Computed values

In on Si's site near the interface of amorphous SiO2 on amorphous InGaZnO4, 5.8 Å into the amorphous SiO2 from interface 2, at a site bonded to 4 O by HISS (remark: one site in one model; a metastable level in HSE06; the same calculation in HSE06 missed its lab check) => (0/-1) charge transition level above the a-InGaZnO₄ VBM 1.29 eV